DFT results

Within hybrid DFT (HSE06), Cs3RbS2 in P-4m2 (at 0.5 GPa) is found to have a calculated E$_g$ (direct) of 2.878 eV.
Cd$_3$BeS$_2$Se$_2$ in R3m (+0.5% biaxial strain parallel to (10$\bar{1}$0)) was studied in GW (G0W0 from r2SCAN), where its calculated E$_g$ (direct) equals 1.883 eV.